Computed values

## Mo(HBr)(NH2)Br3 adsorbate on the mixed molybdenum/nitrogen termination of beta-Mo2N(001)
rev-vdW-DF2 results
remark: some starts fell apart, so it may be short-lived
N-H bond length within the adsorbate: 1.03 Å

## glassy Si4O5N2, reaction Si-N + NH3 → Si-NH2 + H-N of one molecule with one Si-N bond, at a typical 1.71 Å bond making Si–N–Si angles of 113° and 129°, target Si bonded to 4 N, leaving N to 3 Si
rev-vdW-DF2 on r2SCAN+rVV10 geometries results
remark: the same calculation in r2SCAN+rVV10 missed its lab check on reaction energies; a learned potential made the glass; other bonds change too; the attacked bond doesn't fully break
reaction energy (from the free gas and the empty glass, negative if favourable): 2.07 eV

## gaseous AuMe3, name: trimethylgold
CCSD(T)//ωB97X-D3(BJ) results
remark: not checked against measurements
vertical ionization energy: 8.58 eV
adiabatic ionization energy: 8.14 eV
vertical electron affinity: 0.91 eV
adiabatic electron affinity: 1.24 eV
anion vertical detachment energy: 1.54 eV

## an isolated pair of neutral Tc and W atoms, lowest electronic state found, relative to the separate atoms
scalar-relativistic r2SCAN results
remark: not checked against measurements; r2SCAN's free Tc atom has a configuration that isn't the lowest in CCSD(T); lacks spin-orbit coupling, which matters here
interaction energy (1.1 Å apart): 127.3 eV
interaction energy (1.2 Å apart): 74.33 eV
interaction energy (1.3 Å apart): 41.89 eV
interaction energy (1.4 Å apart): 22.10 eV
interaction energy (1.5 Å apart): 10.20 eV
interaction energy (1.6 Å apart): 3.254 eV

## gas-phase reaction ZrCl3(NHtBu) → ZrCl3 + NHtBu
a collision-limit estimate on ωB97M(2)//PBE0-D3(BJ) results
remark: not checked against measurements
log10 of an upper bound on the high-pressure rate constant in s⁻¹ (200 °C): -25.6
log10 of an upper bound on the high-pressure rate constant in s⁻¹ (300 °C): -17.7
log10 of an upper bound on the high-pressure rate constant in s⁻¹ (400 °C): -12.1

## reaction cyclo[CH2CHCHCHCHCH]* → C6H6* + H* on Si-terminated Mo5Si3(110)
rev-vdW-DF2 results
remark: not checked against measurements
reaction energy (each species adsorbed separately): -0.10 eV

## cubic gallium(III) antimonide, Sn_Ga, using elemental reference phases for the atomic chemical potentials
HSE06 hybrid DFT results
remark: an unsure finite-size correction; not checked against measurements
formation energy with Fermi level in mid gap: 0.89 eV
most stable charge with Fermi level in mid gap: 1 e
formation energy with Fermi level at valence band top (charge +1): 0.45 eV

## a-InGaZnO4 (cooling rate 270 K/ps), O atom (bonded to 2 In, 1 Ga and 1 Zn; 2.93 Å from the defect) at interstitial H (charge -1; as H on metal; nearest metals Zn at 1.6 Å, In at 1.9 Å, Zn at 2.9 Å, In at 3.1 Å and Ga at 3.2 Å)
r2SCAN meta-GGA results
remark: such values missed their lab check; a learned potential made the glass; usually not the lowest form at this charge; the sign means little, as η is near 1
quadrupole coupling C_Q of ¹⁷O: 1.79 MHz
field-gradient asymmetry η: 0.93